Computed values

Calculations on TaNbC (space group P3m1) (P3m1 order with 40% unlike pairs) with r²SCAN (remark: doubtful: it includes the strain energy of another functional's geometry) yield a formation energy of -0.68 eV/atom. With SevenNet-0 (machine-learned potential), we obtain for Hg2SSe (space group P3m1) (under biaxial strain of -3% in the (0001) plane) (remark: without LO-TO splitting) a highest-frequency Γ mode without LO–TO splitting of 236 cm-1.